Computed values

HISS+SOC run on scandium silver telluride ScAgTe₂ [R3m], (112̄0) surface, slab thickness = 6.3 Å finished: ionization potential = 5.9 eV
r2SCAN run on Ba2MgF6 [I4/mmm], (100) surface, 4.0 Å film finished: ionization potential = 8.4 eV
HSE06 run on gallium iodide GaI₂ [C2], (100) surface, slab thickness = 20.6 Å finished: ionization potential = 7.0 eV
rMS-RPBEl run on magnesium telluride MgTe [R3̄m], sheet, number of layers: 4 finished: ionization potential = 5.6 eV
WC run on gallium aluminum selenide GaAlSe₃, Sn substituting for Ga (Sn(Ga)) in a sheet, 1-in-6 replacement finished: ionization potential = 5.6 eV
LDA run on La2SnSe5 [Pbam], (100) surface, 8.1 Å film finished: ionization potential = 6.0 eV
PBEsol run on magnesium zirconium nitride MgZrN₂ [I4₁/amd], (101) surface, slab thickness = 12.0 Å finished: ionization potential = 4.3 eV
r2SCAN run on SnS [P212121], (001) surface, 8.3 Å film (remark: doubtful: the cells may differ in a second way, such as a distortion that only some of them made, so their differences needn't come from the stated change) finished: ionization potential = 5.1 eV; vs experiment: SnS (Pnma): ionisation energy 4.71 eV (single crystal, 300 K, XPS)
WC run on (010)-oriented Pb₃S₂Se surface [P2₁/m], slab thickness = 9.0 Å (remark: doubtful: the cells may differ in a second way, such as a distortion that only some of them made, so their differences needn't come from the stated change) finished: ionization potential = 4.5 eV
r2SCAN run on (112̄0)-oriented CdCaPH surface [P6₃mc], slab thickness = 8.4 Å finished: ionization potential = 4.5 eV
r2SCAN run on Sn3As2S6 [P-3], (10-11) surface, 8.8 Å film finished: ionization potential = 4.9 eV
HSE12s run on (010)-oriented Al₄InAs₃Sb₂ surface [Imm2], slab thickness = 8.4 Å finished: ionization potential = 5.4 eV